r2SCAN predicts that an O atom (bonded to 1 In, 1 Ga and 1 Zn; 3.29 Å from the defect) at an O vacancy holding two H (charge 0; as two H on metals; the missing O was bonded to 2 In and 1 Ga; nearest metals Ga at 1.8 Å, In at 2.3 Å, In at 2.4 Å, Ga at 3.2 Å and Ga at 3.4 Å) in low-density a-InGaZnO4 model with ρ = 5.24 g·cm⁻³ (remark: not checked against measurements; a learned potential made the glass; with the core hole its sign may differ) has an O 1s binding energy shift in the initial-state approximation, relative to the O mean in the pristine film of -0.56 eV and an initial-state O 1s core-level binding energy shift relative to the same atom in the defect-free structure of 0.03 eV.
r2SCAN+rVV10 predicts that the ligand transfer F* + SiCl4 → Cl* + SiFCl3, which hands Cl to a top Al atom (originally bonded to 6 F; already with 1 Cl in place of as many F) on α-AlF3(01-12) at the hexacoordinated surface site (1.92 nm² supercell) has a r(Cl-Al) at the TS, bond formed of 2.61 Å, a r(Si-F) at the TS, bond formed of 1.69 Å, a r(Si-Cl) at the TS, bond broken of 2.56 Å, a r(F-Al) at the TS, bond broken of 1.91 Å and a minimum possible magnitude of the TS imaginary frequency of 159 cm^-1.
r2SCAN+rVV10 predicts that the reaction SiMe3Cl → SiMe3* + Cl* (SiMe3Cl = chlorotrimethylsilane) on clean Ru(0001) (surface cell area 1.01 nm²) (remark: this method missed its lab check on barriers) has an activation energy E_a referenced to the adsorbed state of 0.58 eV and a transition-state energy relative to the separated reactants of -0.29 eV.
optB88-vdW//rev-vdW-DF2 predicts that BH3(ads) on Rh(111) with an initial acetylacetonate coverage of 1.9 per nm² (1.57 nm² cell, acac: acetylacetonate) (remark: the same calculation in rev-vdW-DF2 missed its lab check on clean surfaces; the clean surface's cell may differ in width) has an E_ads − E_ads(clean surface), positive if weaker of 0.08 eV.
HSE06 gives S on Si's site next to a vacancy of Si in diamond cubic Si (Fd-3m) (charge -1, spin 1/2, about Cs symmetry) (remark: sensitive to the k-mesh) a net spin magnetization summed over all S sites of 0.01 electrons and a net spin magnetization summed over all Si sites of 0.99 electrons.
r2SCAN+rVV10 predicts that a neutral Sn atom on Si's site in H-capped 4H-SiC(000-1) (cell area 0.98 nm²) (remark: its k-points omit Γ, so the gap may be too wide) has a highest occupied level of the slab (with Sn in the second atomic layer, relative to vacuum) of -4.09 eV, a lowest unoccupied level of the slab (with Sn in the second atomic layer, relative to vacuum) of -0.98 eV, a highest occupied level of the slab (with Sn in the fourth atomic layer, relative to vacuum) of -4.12 eV and a lowest unoccupied level of the slab (with Sn in the fourth atomic layer, relative to vacuum) of -1.01 eV.
LAK on r2SCAN geometries gives an O atom (bonded to 1 In and 2 Zn; 3.49 Å from the defect) at an O vacancy (charge 0; the missing O was bonded to 4 In; nearest metals In at 1.9 Å, In at 2.0 Å, In at 2.6 Å, In at 2.6 Å and In at 3.6 Å) in a-In–Ga–Zn–O with cation ratio In:Ga:Zn = 3:1:1 (remark: such values missed their lab check; a learned potential made the glass) an oxygen-17 quadrupolar coupling C_Q of 2.26 MHz.
HSE06 gives a Si dangling bond (backed by three Si) near the interface of Al2O3/SiO2 on Si(001) (0.5 Å into the Si from interface 1, the upper (001) face of Si against SiO2) (remark: one site in one model; one charge is only metastable; this method failed its lab check) an E_t − E_v (+1/0), Si of -0.16 eV, a distance of the (+1/0) trap level below E_C of Si of 1.29 eV, a thermodynamic transition level ε(+1/0) relative to the valence band maximum of amorphous SiO2 of 3.65 eV, a separation between the amorphous SiO2 conduction-band edge and the +1/0 trap level, E_C − E_t of 3.82 eV, a thermodynamic transition level ε(+1/0) relative to the valence band maximum of amorphous Al2O3 of 3.25 eV and a separation between the amorphous Al2O3 conduction-band edge and the +1/0 trap level, E_C − E_t of 2.18 eV.
r2SCAN gives Mo incorporated on the Al sublattice in monoclinic Al3YN4 (Cm) (atomically ordered alloy, substitution at the 2a Wyckoff site, 4 neighbouring N atoms, average site–N distance 1.95 Å) (remark: this charge state isn't settled) a Bader charge of the Mo atom in charge state 0 of 1.39 e and a Bader charge of the Mo atom in charge state -1 of 1.07 e.
r2SCAN-D4//ωB97X-D3(BJ) predicts that the gas-phase silylation reaction NbF5 + SiH4 → Nb(SiH3)F4 + HF (remark: not checked against measurements; the saddle lies below the separated products) has an activation enthalpy ΔH‡ at 298 K for the singlet pathway from isolated reactants of 156.3 kJ/mol.
HSE06 ΔSCF on r2SCAN+rVV10 geometries predicts that a C atom (in C4H12NSi; bonded to 3 H and C; one of 2 alike) of reacted SiH2(NEt2)2 (split into C4H12NSi (on O) and C4H10N (on Si)) on dried amorphous SiO2, with strained, exposed Si and 1.4 free OH per nm² (coverage 0.69 per nm²) (remark: not checked against measurements; one small patch, and a learned potential made the glass; the surface is metastable, as it has a lower form; other products may be lower) has a core-level C 1s binding-energy shift (relative to C bonded to 3 H and C in gaseous SiH2(NEt2)2) of 0.27 eV.
rev-vdW-DF2//r2SCAN+rVV10 gives the etch step Br2(g) → Br (on 1 Hf and 1 O) + Br (on 2 Hf) (Br2 breaking its Br-Br bond) on adsorbate-free m-HfO2(001) (1.06 nm² supercell) (remark: not checked against measurements; a higher saddle may lie on the way; the saddle covers only a later part of the step; the saddle covers only part of the step; the surface is metastable, as it has a lower form) a barrier height for the reverse reaction of 0.39 eV.
optB88-vdW//rev-vdW-DF2 gives the SiH2OC(CH3)(CHC(CH3)(O)) adsorbate on Ir(111) (remark: the same calculation in rev-vdW-DF2 missed its lab check; a pose with a barely broken bond is lower; some starts fell apart, so it may be short-lived) a formation energy relative to CH4(g), H2O(g), SiH4(g) and H2(g) of 2.31 eV.
LDA gives polar orthorhombic (Pca21) ZrO2 with Cd on 3.12% of the cation sites and compensating vacancies on 1.56% of the O sites (stress-free, one quasi-random Zr31CdO63 cell, uniform polarization reversal with the polar and spacer layers swapping roles) (remark: the same calculation in r2SCAN+rVV10 missed its lab check; real films switch at far lower fields) a theoretical intrinsic coercivity from the steepest slope of the polarization-reversal path, forward of 8.8 MV/cm and an ideal coercive field from the steepest point of the switching energy profile, backward of 7.4 MV/cm.
rev-vdW-DF2//r2SCAN+rVV10 gives SiMe3(NMe2) adsorbed on a free monolayer of MoS2, with one top S in 16 missing (coverage 0.72 per nm², intact) (remark: not checked against measurements) a binding energy to the surface (negative if bound) of -0.60 eV.
LAK gives V_O in TiN(001)/a-ZrO2/TiN(001) with 5.2 additional O/nm² (in a-ZrO2, 7.3 Å from the outermost atomic plane of the electrode at interface 2, coordinated by 3 Zr, 8.6×10¹³ cm⁻²) (remark: one site in one model; the defect moves or rebonds away from this site; includes another atom's leaving its site; only metastable here; includes a wider rearrangement of the stack; a lone defect's would differ; not checked against measurements) an E^f at E_F of the metal electrode, vs. O2 molecules of 2.74 eV, a ΔE_scav for this O taking an inner N site of the electrode, with the N displaced towards or into the interface, negative if favorable of 2.78 eV, an O scavenging energy, site to pre-existing electrode N vacancy (negative if favorable) of -1.88 eV and an interface segregation energy of O from this site, nearer interface (negative if favourable) of 0.99 eV.